Calculated properties

orthorhombic C6H8MnN10O2 (space group Aea2) / HSE / calculated E_g^dir: 4.29 eV
triclinic CsHSeO3 (space group P-1) / HSE / calculated E_g^dir: 5.89 eV / calculated band gap including spin-orbit coupling: 5.73 eV
triclinic CoMnB2O5 (space group P-1) / HSE / calculated E_g^dir: 4.37 eV
monoclinic CoAu2InO6 (space group C2/c) / HSE / calculated E_g^dir: 2.57 eV / calculated band gap including spin-orbit coupling: 2.53 eV
orthorhombic YAuSe2 (space group Ima2) / HSE / calculated E_g^dir: 1.66 eV / calculated band gap including spin-orbit coupling: 1.42 eV / calculated SOC-corrected minimum direct gap: 1.61 eV
monoclinic Rb2Cr2TiTe6 (space group C2/m) / HSE / calculated E_g^dir: 0.60 eV
cubic Fr2RbAlCl6 (space group Fm-3m) / r2SCAN+rVV10 / calculated E_g^dir: 5.36 eV / calculated band gap including spin-orbit coupling: 5.34 eV / calculated SOC-corrected minimum direct gap: 5.34 eV
triclinic Re3Te4Cl (space group P-1) / r2SCAN+rVV10 / calculated E_g^dir: 0.92 eV / calculated band gap including spin-orbit coupling: 0.40 eV
monoclinic K2ThO3 (space group C2/m) / HSE / calculated E_g^dir: 5.27 eV / calculated band gap including spin-orbit coupling: 5.06 eV / calculated SOC-corrected minimum direct gap: 5.06 eV
monoclinic La2Ti2O7 (lanthanum dititanate) (space group C2/m) / HSE / calculated E_g^dir: 5.82 eV / calculated band gap including spin-orbit coupling: 5.76 eV; vs measured: La2Ti2O7 (monoclinic perovskite, P21): band gap = 3.8 eV
rhombohedral PaTa6Cl18 (space group R-3) / r2SCAN+rVV10 / calculated E_g^dir: 0.88 eV / calculated band gap including spin-orbit coupling: 0.71 eV
CaV2O6 (space group C2/m) / HSE / calculated E_g^dir: 4.24 eV / calculated band gap including spin-orbit coupling: 4.12 eV
orthorhombic KBa2USe5 (space group Immm) / HSE / calculated E_g^dir: 1.58 eV
monoclinic ScSnF7 (space group P21) / HSE / calculated E_g^dir: 7.43 eV / calculated band gap including spin-orbit coupling: 7.43 eV / calculated SOC-corrected minimum direct gap: 7.43 eV
orthorhombic Cs2MnSnTe4 (space group Fddd) / HSE / calculated E_g^dir: 1.67 eV / calculated band gap including spin-orbit coupling: 1.58 eV
triclinic C3H12CuN2O9S (space group P-1) / HSE / calculated E_g^dir: 4.31 eV